{"formula": "clean (100) surface of germanium with p(2×2) ordering of buckled dimers", "case": "Mo atom (in MoO2; bonded to 2 O, and to 2 Ge of the surface) of the adsorbed product of the step MoO2Cl* → MoO2* + Cl* (earlier: MoO2Cl2 dissociates at its bond to Cl), surface coverage 0.78 nm⁻²", "xc": "PBEsol ΔSCF on r2SCAN+rVV10 geometries", "remark": "not checked against measurements; the product may have lower forms; less sure, as electrons probably drifted into a level that the hole pulls down; less sure for a transition metal in a compound", "Mo 3d5/2 core-level shift (CLS) referenced to Mo with 2 O and 2 Cl neighbors in the free MoO2Cl2 molecule [eV]": -5.74}
{"formula": "Co(CH2CHCH2)(CO)3 on Co/Si-terminated CoSi(100) with 6.4 preadsorbed Cl atoms/nm²", "case": "simulation cell of 1.56 nm² in the surface plane", "xc": "r2SCAN+rVV10//rev-vdW-DF2", "remark": "the same calculation in rev-vdW-DF2 missed its lab check on clean surfaces; the surface itself rearranges; the energy of spin polarization is rev-vdW-DF2's; the layer rearranges into a higher form than its reference, and a lower one may exist; the slab's lower magnetic state isn't used", "chemisorption or physisorption energy (negative if bound) [eV]": -0.88}
{"formula": "hexagonal La2O3", "sg": "P-3m1", "case": "Al on La's site next to a vacancy of O, charge -2, spin 1, on the O site with 4 La at a mean 2.39 Å, about C1 symmetry", "xc": "PBEsol on HSE06 geometries", "remark": "the ground state is unsure; probably depends on the cell's size", "total net spin on aluminum atoms [electrons]": 0.00, "total net spin on lanthanum atoms [electrons]": 1.21, "total net spin on oxygen atoms [electrons]": 0.79}
{"formula": "amorphous In-Ga-Zn oxide (In:Ga:Zn = 3:2:1)", "case": "Zn atom (neighbours O at 1.93, 1.98, 1.99 and 2.02 Å; nearest metal In at 2.93 Å), defect-free, quenched sample 7", "xc": "r2SCAN ΔSCF", "remark": "not checked against measurements; a learned potential made the glass", "zinc 2p core-level binding energy minus its mean value in the film without defects [eV]": 0.23}
{"formula": "reaction CH3CH(CH3)OH* → CH3C(CH3)OH* + H* on Ru(0001) precovered with 2.9 TMM per nm²", "case": "1.02 nm² cell, tmm: trimethylenemethane", "xc": "harmonic transition-state theory on optB88-vdW//rev-vdW-DF2", "remark": "the same calculation in rev-vdW-DF2 missed its lab check on clean surfaces' barriers; may be too fast, as any rise to the separated fragments isn't counted", "200 °C forward rate constant, log10(k/s⁻¹)": -4.6, "300 °C forward rate constant, log10(k/s⁻¹)": -2.0, "400 °C forward rate constant, log10(k/s⁻¹)": -0.2, "log10 γ (reaction probability per gas-phase collision with the surface, no blocking by the layer, 300 °C)": -14.0}
{"formula": "MgO (magnesium oxide)", "case": "aluminum at an interstitial site, N_defect = 1e20 cm^-3, charge state +1, free-carrier scattering omitted", "xc": "PBEsol (partly with r2SCAN force constants) + T-matrix and Boltzmann transport", "remark": "the same calculation in r2SCAN missed its lab check on dopants that give free carriers; the defect's scattering is probably a little low", "mean defect-induced phonon scattering rate at 2 THz [ns⁻¹]": 13, "mean defect-induced phonon scattering rate at 3 THz [ns⁻¹]": 100, "mean defect-induced phonon scattering rate at 4 THz [ns⁻¹]": 430, "mean defect-induced phonon scattering rate at 6 THz [ns⁻¹]": 300, "mean defect-induced phonon scattering rate at 8 THz [ns⁻¹]": 290, "mean defect-induced phonon scattering rate at 12 THz [ns⁻¹]": 320}
{"formula": "a-In-Ga-O (cation ratio In:Ga = 1:1)", "case": "O atom (bonded to 2 In and 1 Ga; 2.44 Å from the defect) at interstitial H (charge -1; as a hydroxyl; nearest metals In at 2.5 Å, In at 2.5 Å, In at 2.6 Å, In at 2.8 Å and Ga at 3.0 Å)", "xc": "r²SCAN", "remark": "not checked against measurements; a learned potential made the glass; metals trap two of the electrons, and in HSE06 such forms are almost never as stable as charge +1; includes a lasting rearrangement of the glass; without the cell's charged background, about 0.2 eV higher per unit of positive charge; with the core hole its sign may differ", "initial-state ΔBE(O 1s) vs. the O mean in the defect-free film [eV]": -0.74, "initial-state O 1s core-level binding energy shift relative to the same atom in the defect-free structure [eV]": 0.10}
{"formula": "hydroxylated α-Al2O3(0001), with 15.3 bridging OH per nm²", "case": "C atom (in C9H24N3Zr; bonded to 3 H and N; one of 3 alike) of the adsorbed product of the step O-H* + Zr(NEtMe)4 → O-Zr(NEtMe)3* + HNEtMe, coverage 0.73 per nm²", "xc": "r2SCAN+rVV10", "remark": "the product may have lower forms", "length of the shortest carbon–hydrogen bond [Å]": 1.09, "maximum bond distance r_max(C–H) [Å]": 1.10, "bond distance R(C–N) [Å]": 1.45, "vertical distance above the highest heavy atom of the adsorbate-free surface [Å]": 2.8}
{"formula": "gas-phase ligand exchange MoO2(acac)2 + SiH(CH3)3 → MoH(O)2(acac) + Si(CH3)3(OC(CH3)(CHC(CH3)(O)))", "case": "acac: acetylacetonate", "xc": "transition-state theory with Eckart tunneling on ωB97M-V//ωB97X-D3(BJ)", "remark": "not checked against measurements; part of the path wasn't followed, so the barrier may be higher", "log10(k∞/k_coll) at 100 °C": -24.6, "log10(k∞/k_coll) at 200 °C": -20.8, "log10(k∞/k_coll) at 300 °C": -18.3, "log10(k∞/k_coll) at 400 °C": -16.5}
{"formula": "hydrolysis of the Si–N bond in the silicon nitride cluster model SiF3-NHSi(OH)3 by water in aqueous solution", "case": "associative pathway in pure water, 3 extra explicit H2O", "xc": "r2SCAN-D4/SMD//B3LYP-D4", "remark": "this method missed its lab check; the change with temperature is unreliable; ωB97M-V's Si-N barriers are far below those from measured etch rates", "log10 k (Eyring, per bond, k in s⁻¹, 80 °C, pure water)": 9.2, "log10 k (Eyring, per bond, k in s⁻¹, 160 °C, pure water)": 8.4}
{"formula": "bare AlN(10-10) surface", "case": "ordered monolayer of the carboxylic acid C7HF5O2 (R-COOH → RCOO* + H*, R = pentafluorophenyl, H* on a surface anion)", "xc": "r2SCAN+rVV10 on rev-vdW-DF2 geometries", "remark": "this kind of calculation missed its lab check", "grafting density σ with minimum energy per molecule (σ = 2.59, 3.24 or 4.32) [molecules/nm²]": 3.24}
{"formula": "GaP (gallium phosphide)", "case": "manganese substituting for gallium, charge 0, spin 2, about C3v symmetry, nucleus: P with 3 Ga at 2.35 to 2.37 Å and 1 Mn at 2.42 Å, 2.42 Å from the atom with the most spin", "xc": "HSE06", "remark": "rough, as it's sensitive to the k-mesh; the isotropic part lacks core polarization", "weakest principal phosphorus-31 hyperfine coupling [MHz]": -2.94, "³¹P principal hyperfine coupling constant (intermediate in magnitude) [MHz]": -2.94, "³¹P A-tensor principal component of greatest magnitude [MHz]": -60.4}
{"formula": "monoclinic As2Se3", "sg": "P21/c", "case": "Ir on As's site, on the 4e site with 3 Se neighbours at a mean 2.43 Å", "xc": "r2SCAN+rVV10 with HSE06 band edges", "remark": "a lower state may be missing; unreliable, as a larger cell changes the relaxation energy greatly", "dFC (hole capture, initial charge state -2) [eV]": 0.56}
{"formula": "SiO2 on Si0.75Ge0.25(110) strained to the silicon lattice", "case": "Si dangling bond (backed by three Si, a centre of the Pb family) near the interface, 0.9 Å into the Si0.75Ge0.25 from interface 1, total charge 0, reaction: Si-H → bare Si + H in a nearby bond", "xc": "HISS", "remark": "one path at one site in one model; the same calculation in HSE06 missed its lab check", "activation barrier in the forward direction [eV]": 2.95, "Ea,rev [eV]": 0.94, "energy difference between final and initial states, E_f − Ei [eV]": 2.01}
{"formula": "adsorbate-free Si0.5Ge0.5(100) with p(2×2) dimer buckling", "case": "one impact of a neutral 50 eV Ar atom, normal incidence, impact parameters 0.80 Å to top-layer Ge and 1.81 Å to Ge at depth 1.5 Å, slab at 0 K, depth measured from the topmost host atom, positive inward", "xc": "r2SCAN molecular dynamics", "remark": "one trajectory, not a mean", "depth of the projectile at t = 0.8 fs [Å]": -3.77, "depth of the projectile at t = 5 fs [Å]": -3.12, "depth of the projectile at t = 9.2 fs [Å]": -2.47, "depth of the projectile at t = 13.5 fs [Å]": -1.82, "depth of the projectile at t = 18 fs [Å]": -1.18, "depth of the projectile at t = 20.2 fs [Å]": -0.94}
{"formula": "polar orthorhombic (Pca21) ZrO2 with Ce on 12.5% of the cation sites", "case": "(111) film at 0% biaxial strain, one quasi-random Zr28Ce4O64 cell, lowest unconstrained path found for polarization reversal in 32 formula units", "xc": "r2SCAN+rVV10", "remark": "not checked against measurements", "polarisation switching barrier [meV per formula unit]": 21.0}
{"formula": "bare InP(110) surface", "case": "Sn atom (in C6H18N3Sn; bonded to 3 N) of reacted Sn(NMe2)4 (split into C6H18N3Sn (on In) and C2H6N (on P)), surface coverage 0.68 nm⁻²", "xc": "r2SCAN on r2SCAN+rVV10 geometries", "remark": "other products may be lower", "net Bader charge of the tin atom in the ground state [e]": 1.17, "final-state partial charge on Sn from Bader analysis, including the charge of the core hole [e]": 1.50, "change in adsorbate Bader electron population from the ground state to the core-hole state (overestimates electron transfer)": 0.25}
{"formula": "gaseous AsH(NEt2)2", "case": "name: bis(diethylamino)arsine", "xc": "binary-encounter-Bethe (BEB) theory on G0W0 levels//ωB97X-D3(BJ)", "remark": "not checked against measurements", "Maxwellian electron-impact ionization rate coefficient at Te = 2 eV [m³/s]": 1.1e-15, "Maxwellian electron-impact ionization rate coefficient at Te = 3 eV [m³/s]": 7.9e-15, "Maxwellian electron-impact ionization rate coefficient at Te = 5 eV [m³/s]": 4.8e-14, "Maxwellian electron-impact ionization rate coefficient at Te = 10 eV [m³/s]": 2.4e-13}
{"formula": "a-Ga-Zn-O (cation ratio Ga:Zn = 1:1)", "case": "Ga atom (with a share of the trapped electrons; neighbours O at 1.82 and 1.89 Å; nearest metal Ga at 2.43 Å; 1.2 Å from the defect) at an O vacancy (charge 0; the missing O was bonded to 2 Ga and 1 Zn; nearest metals Ga at 1.2 Å, Ga at 1.7 Å, Zn at 2.7 Å, Ga at 3.1 Å and Zn at 3.3 Å)", "xc": "HSE06 on r2SCAN geometries", "remark": "such values missed their lab check; a learned potential made the glass", "⁷¹Ga quadrupolar coupling constant C_Q [MHz]": 55.8, "quadrupolar asymmetry parameter ηQ": 0.71}
{"formula": "alpha-quartz O2Si", "case": "copper-hafnium pair (Cu_i–Hf_Si), charge +2, spin 1/2, about C1 symmetry, nucleus: O with 2 Si at 1.68 Å and 1 Cu at 1.92 Å, 1.92 Å from the atom with the most spin", "xc": "PBEsol on HSE06 geometries", "Fermi contact hyperfine coupling a_iso of ¹⁷O [MHz]": -26.5, "¹⁷O dipolar hyperfine coupling T (A∥ = a_iso + 2T) [MHz]": -12.0, "quadrupolar coupling constant χ of oxygen-17 [MHz]": 5.39, "N↑ − N↓ in the atom's Voronoi cell [electrons]": 0.067}
{"formula": "fluorinated bixbyite Y2O3(111), with 9.3 F per nm²", "case": "etch step *YF3 + *O + HF(g) + HF(g) → *YF3-F + *O-H + HF(g) (HF splitting its H-F bond over YF3 and O, with a second HF as the proton's relay), periodic slab with a lateral area of 1.94 nm²", "xc": "transition-state theory on r2SCAN+rVV10", "remark": "not checked against measurements; the products lie above the transition state; the surface has many forms, and lower ones may exist", "base-10 logarithm of the first-order rate constant in s⁻¹ for reaction of the adsorbed reactant at 25 °C": -2.2, "base-10 logarithm of the first-order rate constant in s⁻¹ for reaction of the adsorbed reactant at 250 °C": 4.4, "base-10 logarithm of the first-order rate constant in s⁻¹ for reaction of the adsorbed reactant at 600 °C": 8.0}
{"formula": "a-Ga-Zn-O (cation ratio Ga:Zn = 1:2)", "case": "O atom (bonded to 2 Ga and 2 Zn at 1.87 to 2.13 Å), defect-free, melt-quenched sample 4", "xc": "LAK on r2SCAN geometries", "remark": "such values missed their lab check; a learned potential made the glass", "¹⁷O quadrupolar coupling constant C_Q [MHz]": -1.40}
{"formula": "Hf", "sg": "P63/mmc", "case": "Ge on Hf's site at the I2 stacking fault on (0001)", "xc": "r²SCAN", "remark": "this method missed its lab check", "change in fault energy per 1% of sites, estimated for a dilute random solid solution [mJ/m²]": -24.1}
{"formula": "β-Si3N4(0001) with a mixed termination of 6.0 NH2 nm⁻² and 6.0 NH nm⁻²", "case": "etch step (*N)2(*NH)SiBr + H2O(g) → (*N)2(*NH)Si(OH) + HBr(g) (H2O replacing Br), periodic slab with a lateral area of 1.50 nm²", "xc": "HSE06-D3(BJ)//r2SCAN+rVV10 with a CCSD(T) cluster correction", "remark": "r2SCAN+rVV10 missed its lab check on barriers; the saddle may be that of another motion", "Ea (from the adsorbed state) [eV]": 1.79, "E(TS) − E(separated reactants) [eV]": 1.32, "E(TS) − E(adsorbed products) [eV]": 1.64}